Calculated properties

According to DFT (PBEsol), a (100) slab of RhCo [C2/m] (8.3 Å thick film) has an E_vac − EF of 5.19 eV.

According to DFT (r2SCAN), a (110) slab of dinickel silicide (Ni2Si) [Fm-3m] (16.9 Å thick film) has an E_vac − EF of 4.89 eV. In experiments on Ni2Si (Pnma), the work function is 4.94 eV.

At the DFT (PBE) level, a (001) slab of iron trigallide (FeGa3) [P42/mnm] (13.1 Å thick film) (remark: doubtful) shows an E_vac − EF of 4.45 eV.

At the DFT (PBEsol) level, a (110) slab of MnRhP4 [P2/m] (9.7 Å thick film) shows an E_vac − EF of 5.00 eV.

At the MS2 level, a (111) slab of face-centered cubic ruthenium (13.0 Å thick film) shows an E_vac − EF of 5.03 eV. When Ru (hexagonal close packed, P63/mmc) is measured, the work function is 4.71 eV.

At the revPBE level, a (110) slab of TiCo2Al2 [I4mm] (6.0 Å thick film) shows an E_vac − EF of 4.16 eV.

According to DFT (PBEsol), the (010) surface of TaW [Cmmm] (6.9 Å film) has an E_vac − EF of 4.90 eV.

According to r2SCAN+rVV10, a (110) slab of TiTaNbC3 [I4mm] (6.7 Å thick film) has an E_vac − EF of 3.60 eV.

At the DFT (PBEsol) level, the (11-20) surface of Mn2SeTe [R3m] (8.5 Å film) (remark: not the ground state) shows an E_vac − EF of 4.82 eV.

According to rev-vdW-DF2, a sheet of CuAlSe2 [Amm2] (3 layers) has an E_vac − EF of 4.68 eV.

At the DFT (r2SCAN) level, the (110) surface of NiSi2 [Fm-3m] (5.8 Å film) shows an E_vac − EF of 5.07 eV. Measurements on NiSi2 (Fm-3m) find a work function of 5.03 eV.

At the DFT (PBEsol) level, the (100) surface of PtNiSi2 [Pmn21] (10.6 Å film) shows an E_vac − EF of 4.95 eV.